DFT results

Compound	Symmetry	Theory	Result
francium zinc fluoride (FrZn₂F₆)	P3̄1m	r²SCAN	electric field gradient (EFG) Vzz at fluorine nuclei 11.3 ×10²¹ V/m²; EFG asymmetry parameter η at the F site 0.54
scandium selenide (Sc₂Se)	Cmcm	r²SCAN	electric field gradient (EFG) Vzz at selenium nuclei -3.44 ×10²¹ V/m²; EFG asymmetry parameter η at the Se site 0.54
cesium silver tin bromide (CsAgSnBr₄)	P2₁/m	r2SCAN+rVV10	electric field gradient (EFG) Vzz at tin nuclei -13.8 ×10²¹ V/m²; EFG asymmetry parameter η at the Sn site 0.53
manganese scandium oxide (MnSc₆O₁₂)	R3̄	r2SCAN+U	electric field gradient (EFG) Vzz at manganese nuclei 2.45 ×10²¹ V/m²; EFG asymmetry parameter η at the Mn site 0.42; magnitude of the Mn quadrupole coupling constant 19.5 MHz; position of the highest-frequency peak in the manganese NQR spectrum 5.68 MHz; electric field gradient (EFG) Vzz at scandium nuclei -1.71 ×10²¹ V/m²; EFG asymmetry parameter η at the Sc site 0.38
NbV₂Pd₆ intermetallic	C2/m	r²SCAN	electric field gradient (EFG) Vzz at niobium nuclei 5.01 ×10²¹ V/m²; EFG asymmetry parameter η at the Nb site 0.42; magnitude of the Nb quadrupole coupling constant 38.8 MHz; position of the highest-frequency peak in the niobium NQR spectrum 6.37 MHz; electric field gradient (EFG) Vzz at vanadium nuclei 3.28 ×10²¹ V/m²; EFG asymmetry parameter η at the V site 0.51
LaMgRu intermetallic	C2/m	r²SCAN	electric field gradient (EFG) Vzz at lanthanum nuclei 15.6 ×10²¹ V/m²; EFG asymmetry parameter η at the La site 0.48; magnitude of the La quadrupole coupling constant 77.6 MHz; position of the highest-frequency peak in the lanthanum NQR spectrum 16.2 MHz; electric field gradient (EFG) Vzz at magnesium nuclei 1.33 ×10²¹ V/m²; EFG asymmetry parameter η at the Mg site 0.22
K₃SbBr₆	P2₁/c	r2SCAN+rVV10	electric field gradient (EFG) Vzz at antimony nuclei 1.66 ×10²¹ V/m²; EFG asymmetry parameter η at the Sb site 0.44; magnitude of the Sb quadrupole coupling constant 21.8 MHz; position of the highest-frequency peak in the antimony NQR spectrum 6.31 MHz
lanthanum niobium oxide (LaNb₃O₉)	C2/m	r²SCAN	electric field gradient (EFG) Vzz at lanthanum nuclei -3.35 ×10²¹ V/m²; EFG asymmetry parameter η at the La site 0.57; magnitude of the La quadrupole coupling constant 16.7 MHz; position of the highest-frequency peak in the lanthanum NQR spectrum 3.46 MHz
BiSiTe₃	R3̄	r2SCAN+rVV10	electric field gradient (EFG) Vzz at bismuth nuclei 8.02 ×10²¹ V/m²; EFG asymmetry parameter η at the Bi site 0.00; magnitude of the Bi quadrupole coupling constant 81.9 MHz; position of the highest-frequency peak in the bismuth NQR spectrum 13.6 MHz; electric field gradient (EFG) Vzz at silicon nuclei -2.67 ×10²¹ V/m²; EFG asymmetry parameter η at the Si site 0.00
SrCu₂In intermetallic	R3̄m	r²SCAN	electric field gradient (EFG) Vzz at strontium nuclei -5.82 ×10²¹ V/m²; EFG asymmetry parameter η at the Sr site 0.00; magnitude of the Sr quadrupole coupling constant 42.9 MHz; position of the highest-frequency peak in the strontium NQR spectrum 7.15 MHz; electric field gradient (EFG) Vzz at copper nuclei 5.84 ×10²¹ V/m²; EFG asymmetry parameter η at the Cu site 0.00
Pr₂Co₁₅Al₂ intermetallic	R3̄m	r²SCAN	electric field gradient (EFG) Vzz at aluminum nuclei 0.62 ×10²¹ V/m²; EFG asymmetry parameter η at the Al site 0.00; magnitude of the Al quadrupole coupling constant 2.21 MHz; position of the highest-frequency peak in the aluminum NQR spectrum 0.663 MHz
ScCo₆Ge₄Si₂	P6/mmm	r²SCAN	electric field gradient (EFG) Vzz at scandium nuclei -1.99 ×10²¹ V/m²; EFG asymmetry parameter η at the Sc site 0.00; magnitude of the Sc quadrupole coupling constant 10.6 MHz; position of the highest-frequency peak in the scandium NQR spectrum 2.27 MHz; electric field gradient (EFG) Vzz at cobalt nuclei -1.99 ×10²¹ V/m²; EFG asymmetry parameter η at the Co site 0.64
YAgIn₂ intermetallic	I4/mmm	r²SCAN	electric field gradient (EFG) Vzz at yttrium nuclei 1.17 ×10²¹ V/m²; EFG asymmetry parameter η at the Y site 0.00; electric field gradient (EFG) Vzz at silver nuclei -0.37 ×10²¹ V/m²; EFG asymmetry parameter η at the Ag site 0.00
barium gold bismuth antimonide (Ba₂Au₂BiSb)	P6̄m2	r2SCAN+rVV10	electric field gradient (EFG) Vzz at barium nuclei -0.47 ×10²¹ V/m²; EFG asymmetry parameter η at the Ba site 0.00; magnitude of the Ba quadrupole coupling constant 2.66 MHz; position of the highest-frequency peak in the barium NQR spectrum 1.33 MHz; electric field gradient (EFG) Vzz at bismuth nuclei -57.8 ×10²¹ V/m²; EFG asymmetry parameter η at the Bi site 0.00
Nb₂V₅W₂ intermetallic	P1̄	r²SCAN	electric field gradient (EFG) Vzz at niobium nuclei 2.90 ×10²¹ V/m²; EFG asymmetry parameter η at the Nb site 0.81; magnitude of the Nb quadrupole coupling constant 22.5 MHz; position of the highest-frequency peak in the niobium NQR spectrum 3.54 MHz; electric field gradient (EFG) Vzz at tungsten nuclei -7.60 ×10²¹ V/m²; EFG asymmetry parameter η at the W site 0.50
V₃RhIr₂ intermetallic	P4/mmm	r²SCAN	electric field gradient (EFG) Vzz at rhodium nuclei 4.38 ×10²¹ V/m²; EFG asymmetry parameter η at the Rh site 0.00
InZrTe2	P-3m1	r2SCAN+rVV10	electric field gradient (EFG) Vzz at indium nuclei 0.62 ×10²¹ V/m²; EFG asymmetry parameter η at the In site 0.00; magnitude of the In quadrupole coupling constant 11.7 MHz; position of the highest-frequency peak in the indium NQR spectrum 1.94 MHz; electric field gradient (EFG) Vzz at zirconium nuclei -3.35 ×10²¹ V/m²; EFG asymmetry parameter η at the Zr site 0.00
CaLa₂Ga₂ intermetallic	P4/mbm	r²SCAN	electric field gradient (EFG) Vzz at calcium nuclei 3.36 ×10²¹ V/m²; EFG asymmetry parameter η at the Ca site 0.00; magnitude of the Ca quadrupole coupling constant 3.31 MHz; position of the highest-frequency peak in the calcium NQR spectrum 0.710 MHz; electric field gradient (EFG) Vzz at lanthanum nuclei 14.6 ×10²¹ V/m²; EFG asymmetry parameter η at the La site 0.32
potassium cobalt oxide (K₆Co₂O₇)	P2₁/c	r2SCAN+U	electric field gradient (EFG) Vzz at cobalt nuclei 6.87 ×10²¹ V/m²; EFG asymmetry parameter η at the Co site 0.02; magnitude of the Co quadrupole coupling constant 69.8 MHz; position of the highest-frequency peak in the cobalt NQR spectrum 14.9 MHz
nickel hafnium nitride (NiHf₂N₂)	I4/mmm	r²SCAN	electric field gradient (EFG) Vzz at nickel nuclei 3.26 ×10²¹ V/m²; EFG asymmetry parameter η at the Ni site 0.00; magnitude of the Ni quadrupole coupling constant 12.8 MHz; position of the highest-frequency peak in the nickel NQR spectrum 6.39 MHz; electric field gradient (EFG) Vzz at hafnium nuclei 8.67 ×10²¹ V/m²; EFG asymmetry parameter η at the Hf site 0.00
cesium bismuth fluoride (CsBi₄F₁₃)	I4̄	r²SCAN	electric field gradient (EFG) Vzz at cesium nuclei -14.3 ×10²¹ V/m²; EFG asymmetry parameter η at the Cs site 0.00; magnitude of the Cs quadrupole coupling constant 1.19 MHz; position of the highest-frequency peak in the cesium NQR spectrum 0.255 MHz; electric field gradient (EFG) Vzz at bismuth nuclei -34.8 ×10²¹ V/m²; EFG asymmetry parameter η at the Bi site 0.32
barium indium aluminum telluride (Ba₂InAlTe₅)	Cmc2₁	r2SCAN+rVV10	electric field gradient (EFG) Vzz at indium nuclei 3.39 ×10²¹ V/m²; EFG asymmetry parameter η at the In site 0.57; magnitude of the In quadrupole coupling constant 63.4 MHz; position of the highest-frequency peak in the indium NQR spectrum 10.3 MHz; electric field gradient (EFG) Vzz at aluminum nuclei 0.72 ×10²¹ V/m²; EFG asymmetry parameter η at the Al site 0.97
barium iron niobium oxide (Ba₂FeNbO₆)	P6₃/mmc	r2SCAN+U	electric field gradient (EFG) Vzz at iron nuclei -1.04 ×10²¹ V/m²; EFG asymmetry parameter η at the Fe site 0.00; electric field gradient (EFG) Vzz at niobium nuclei 1.71 ×10²¹ V/m²; EFG asymmetry parameter η at the Nb site 0.01; magnitude of the Nb quadrupole coupling constant 13.2 MHz; position of the highest-frequency peak in the niobium NQR spectrum 2.20 MHz
Pt₂AuBi₄ intermetallic	Fd3̄m	r2SCAN+rVV10	electric field gradient (EFG) Vzz at bismuth nuclei -5.91 ×10²¹ V/m²; EFG asymmetry parameter η at the Bi site 0.00; magnitude of the Bi quadrupole coupling constant 60.3 MHz; position of the highest-frequency peak in the bismuth NQR spectrum 10.1 MHz
LaFeBC	P4/nmm	r²SCAN	electric field gradient (EFG) Vzz at boron nuclei -1.84 ×10²¹ V/m²; EFG asymmetry parameter η at the B site 0.00; magnitude of the B quadrupole coupling constant 1.80 MHz; position of the highest-frequency peak in the boron NQR spectrum 0.902 MHz; electric field gradient (EFG) Vzz at carbon nuclei -2.40 ×10²¹ V/m²; EFG asymmetry parameter η at the C site 0.00
rubidium praseodymium uranium selenide (Rb₂Pr₂USe₆)	C2/m	r2SCAN+rVV10	electric field gradient (EFG) Vzz at rubidium nuclei -3.72 ×10²¹ V/m²; EFG asymmetry parameter η at the Rb site 0.15; magnitude of the Rb quadrupole coupling constant 12.0 MHz; position of the highest-frequency peak in the rubidium NQR spectrum 6.02 MHz
Tl₂ThI₄Cl₂	C2/m	r2SCAN+rVV10	electric field gradient (EFG) Vzz at iodine nuclei -9.22 ×10²¹ V/m²; EFG asymmetry parameter η at the I site 0.35; magnitude of the I quadrupole coupling constant 153 MHz; position of the highest-frequency peak in the iodine NQR spectrum 45.0 MHz; electric field gradient (EFG) Vzz at chlorine nuclei 2.68 ×10²¹ V/m²; EFG asymmetry parameter η at the Cl site 0.47
Sr₂ScSbO₆	C2/m	r²SCAN	electric field gradient (EFG) Vzz at strontium nuclei -3.11 ×10²¹ V/m²; EFG asymmetry parameter η at the Sr site 0.46; magnitude of the Sr quadrupole coupling constant 23.0 MHz; position of the highest-frequency peak in the strontium NQR spectrum 3.76 MHz; electric field gradient (EFG) Vzz at scandium nuclei 0.37 ×10²¹ V/m²; EFG asymmetry parameter η at the Sc site 0.92
Re₆CoPd intermetallic	P6̄m2	r²SCAN	electric field gradient (EFG) Vzz at palladium nuclei -1.76 ×10²¹ V/m²; EFG asymmetry parameter η at the Pd site 0.00; magnitude of the Pd quadrupole coupling constant 28.0 MHz; position of the highest-frequency peak in the palladium NQR spectrum 8.40 MHz
cesium thallium manganese bromide (Cs₃TlMn₂Br₉)	P3̄m1	r2SCAN+U+rVV10	electric field gradient (EFG) Vzz at thallium nuclei -1.60 ×10²¹ V/m²; EFG asymmetry parameter η at the Tl site 0.00
RbZnScCl6	P-31c	r2SCAN+rVV10	electric field gradient (EFG) Vzz at rubidium nuclei -3.18 ×10²¹ V/m²; EFG asymmetry parameter η at the Rb site 0.00; magnitude of the Rb quadrupole coupling constant 10.3 MHz; position of the highest-frequency peak in the rubidium NQR spectrum 5.13 MHz; electric field gradient (EFG) Vzz at zinc nuclei -0.24 ×10²¹ V/m²; EFG asymmetry parameter η at the Zn site 0.00
lanthanum platinum germanide (La₃Pt₄Ge₂)	C2/m	r²SCAN	electric field gradient (EFG) Vzz at germanium nuclei 5.94 ×10²¹ V/m²; EFG asymmetry parameter η at the Ge site 0.28; magnitude of the Ge quadrupole coupling constant 28.2 MHz; position of the highest-frequency peak in the germanium NQR spectrum 4.66 MHz